DFT results

Formula; Symmetry; Theory; Result; observed
orthorhombic BaAg6Zn6; Immm; r2SCAN meta-GGA; "spectral width of the hyperbolic regime 0.00 eV; average interband ε₂ between 800 and 2500 nm 50"; -
orthorhombic Ca3Cu2Zn9; Immm; r2SCAN meta-GGA; "absorption cross section per unit volume of a small sphere in water from 400 to 700 nm 20 μm²/μm³; absorption cross section per unit volume of a small sphere in water from 700 to 1350 nm 3.2 μm²/μm³"; -
tetragonal ScZr2Cu; P4mm; r2SCAN meta-GGA; bulk modulus 89 GPa; -
La2InGa2; P4/mbm; r2SCAN meta-GGA; "reflectance at 450 nm 56 %; reflectance at 550 nm 58 %; reflectance at 633 nm 58 %; reflectance at 650 nm 58 %"; -
triclinic Cs2Hg3Sn2S8; P-1; r²SCAN+rVV10; "G 9.2 GPa; Young's modulus 24.1 GPa; Poisson's ratio 0.31; density 5.19 g cm⁻³; hydrostatic bulk modulus 20.4 GPa; universal anisotropy index A^U 1.4"; density = 5.207 g/cm³ (triclinic, calculated from X-ray cell)
monoclinic NiPd6Au2; C2/m; r2SCAN meta-GGA; "Fermi-level DOS projected onto Ni 3d orbitals (per eV per Ni atom) 0.52; Fermi-level DOS projected onto Pd 4d orbitals (per eV per Pd atom) 0.80; Fermi-level DOS projected onto Au 5d orbitals (per eV per Au atom) 0.16"; -
Sr2PtZn3Ge4; P-4m2; r2SCAN meta-GGA; "EFG V_zz (Sr) -0.99 ×10²¹ V/m²; asymmetry parameter of the electric field gradient at Sr 0.45; magnitude of C_Q(Sr) 7.29 MHz; highest ν_NQR(Sr) 1.20 MHz"; -
rhombohedral Ti4Ru; R-3m; r2SCAN meta-GGA; "EFG V_zz (Ru) 2.33 ×10²¹ V/m²; asymmetry parameter of the electric field gradient at Ru 0.00; magnitude of C_Q(Ru) 25.9 MHz; highest ν_NQR(Ru) 7.78 MHz"; -
triclinic Cu6OF11; P1; r2SCAN meta-GGA; "mean atoms-in-molecules (AIM) charge on Cu 1.45 e; mean atoms-in-molecules (AIM) charge on O -0.94 e; mean atoms-in-molecules (AIM) charge on F -0.70 e"; -
K2Pd3Ag; R-3m; r2SCAN meta-GGA; "K 3p orbital occupancy per atom 6.0; normalized first moment of the occupied K 3p projected density of states about E_F -14.06 eV; Pd 4d orbital occupancy per atom 9.5; normalized first moment of the occupied Pd 4d projected density of states about E_F -1.70 eV; Ag 4d orbital occupancy per atom 9.9; normalized first moment of the occupied Ag 4d projected density of states about E_F -4.18 eV"; -
triclinic SrRuO4Cl; P-1; r2SCAN meta-GGA; "m_h* (17° from b) 5.0 mₑ; m_h* at 22° from [1−11] 8.6 mₑ; hole effective mass at 10° from the normal to the bc plane 28 mₑ"; -
monoclinic K2Hg3Ge2Te8; C2; r²SCAN+rVV10; "energy above the ground-state hull 20 meV per atom; cohesion energy 2.53 eV per atom; density 5.75 g cm⁻³; formation energy with SOC -0.380 eV per atom"; -
triclinic Nd2GdAuO6; P-1; r²SCAN shifted to the HSE06 gap; "refractive index n (λ → ∞) 2.12; optical permittivity ε_opt 4.50; refractive index at 589 nm 2.18; long-wavelength Δn 0.237; optical anisotropy Δn (589 nm) 0.279; Abbe number (ν_d) 25"; -
triclinic Ba5Ti2N6; P-1; r2SCAN meta-GGA; "elastic constant C24 -8.4 GPa; elastic constant C25 -4.5 GPa; elastic constant C26 -2.7 GPa; elastic constant C34 1.0 GPa; elastic constant C35 0.0 GPa; elastic constant C36 1.9 GPa"; -
K4P4O8N4H4·4H2O; P21/c; HSE06 hybrid DFT; calculated energy band gap 6.00 eV; -
monoclinic VNi8B2; C2/m; r2SCAN meta-GGA; "magnitude of C_Q(B) 0.346 MHz; highest ν_NQR(B) 0.183 MHz"; -
tetragonal MgPd5As; P4/mmm; r2SCAN meta-GGA; "NN Pd–As separation 2.49 Å; NN Mg–Pd separation 2.81 Å"; -
orthorhombic SrY2Te4; Pnma; r²SCAN+rVV10; "⟨V_Bader⟩(Sr) 21.0 Å^3; ⟨V_Bader⟩(Y) 16.4 Å^3; ⟨V_Bader⟩(Te) 46.3 Å^3"; -
tetragonal Ca2Sc2Ge2O; I4/mmm; r2SCAN meta-GGA; "⟨V_Bader⟩(Ca) 15.0 Å^3; ⟨V_Bader⟩(Sc) 11.0 Å^3; ⟨V_Bader⟩(Ge) 39.6 Å^3; ⟨V_Bader⟩(O) 13.1 Å^3"; -
hexagonal SrBi2O6; P6_3/mcm; r²SCAN shifted to the HSE06 gap; "refractive index n (λ → ∞) 2.00; optical permittivity ε_opt 3.99; refractive index at 589 nm 2.08; long-wavelength Δn 0.066; optical anisotropy Δn (589 nm) 0.064; Abbe number (ν_d) 14"; -
Sr2ZnSbP; Cmc21; r²SCAN+rVV10; "elastic constant C11 114 GPa; elastic constant C12 27.9 GPa; elastic constant C13 17.7 GPa; elastic constant C22 79.0 GPa; elastic constant C23 19.4 GPa; elastic constant C33 69.6 GPa"; -
rhombohedral CaGa2Bi2; R-3m; r²SCAN+rVV10; "G 25.0 GPa; Young's modulus 62.9 GPa; Poisson's ratio 0.26; density 6.73 g cm⁻³; hydrostatic bulk modulus 43.2 GPa; universal anisotropy index A^U 0.93"; -
monoclinic CsNp(SO4)2; P2_1/c; r2SCAN meta-GGA; magnetic polarization J 0.25 T; -
Mg2AgZn3; R-3m; r2SCAN meta-GGA; "absorption cross section per unit volume of a small sphere in water from 400 to 700 nm 8.3 μm²/μm³; absorption cross section per unit volume of a small sphere in water from 700 to 1350 nm 2.6 μm²/μm³"; -
ZrRh7; Fm-3m; r2SCAN meta-GGA; "G 136 GPa; Young's modulus 347 GPa; Poisson's ratio 0.27; density 11.7 g cm⁻³; hydrostatic bulk modulus 252 GPa; universal anisotropy index A^U 0.41"; -
orthorhombic YRhSi2; Cmcm; r2SCAN meta-GGA; "interband ε_2 at 3 eV 10; interband ε_2 at 5 eV 7.6"; -
hexagonal Sc2TiZn6; P6/mmm; r2SCAN meta-GGA; "magnetic polarization J 0.095 T; P(E_F) 7 %"; -
tetragonal Ti12PdAl3; P4/mmm; r2SCAN meta-GGA; "max. atomic-sphere spin moment m_s 0.45 Bohr magnetons; average spin splitting in the highest 1 eV of occupied states 0.040 eV; average spin splitting in the lowest 1 eV of unoccupied states 0.053 eV; stabilization energy of the best altermagnetic state over the best competing magnetic state -6.0 meV per magnetic atom"; -
hexagonal NbRhAl; P6_3/mmc; r2SCAN meta-GGA; "EFG V_zz (Nb) 5.25 ×10²¹ V/m²; asymmetry parameter of the electric field gradient at Nb 0.00; magnitude of C_Q(Nb) 40.6 MHz; highest ν_NQR(Nb) 6.77 MHz; EFG V_zz (Rh) 2.75 ×10²¹ V/m²; asymmetry parameter of the electric field gradient at Rh 0.00"; -
cubic GdTl3; Pm-3m; r2SCAN meta-GGA; "interband ε_2 at 0.5 eV 124; interband ε_2 at 0.75 eV 55; interband ε_2 at 1 eV 41; interband ε_2 at 1.25 eV 35; interband ε_2 at 1.5 eV 28; interband ε_2 at 2 eV 18"; -
tetragonal Ti2Pt2In; P4_2/mnm; r2SCAN meta-GGA; formation energy -0.87 eV per atom; -
orthorhombic TiGe; Cmcm; r2SCAN meta-GGA; N(E_F) 0.45 per eV per atom; -